Within r2SCAN, fcc Rh(100) with one adsorbed F atom per cell (116 Å² surface cell) is found to have a mean Rh-F bond length between added atoms and the substrate of 2.09 Å.